Calculated properties

theta-Al2O3, (001)-oriented surface, 22.0-Å-thick slab / PW91 / valence band maximum below the vacuum level: 6.62 eV
Al2SeS in P-6m2, #187, substitutional Br on the Se site, substituted fraction x = 1/8 / hybrid DFT (HSE06) / computed widest gap in the density of states around EF: 1.168 eV / computed gap between the highest occupied and lowest unoccupied levels: 0.000 eV
Sn2In2Se5 in Cm / revPBE / average DOS within approximately ±0.4 eV of the Fermi level: 0.269 states/eV per atom
ZnCa3F8 in Pm-3m, #221 / PBE+D3(BJ) (remark: doubtful: it includes the strain energy of another functional's geometry) / E_form: -3.52 eV/atom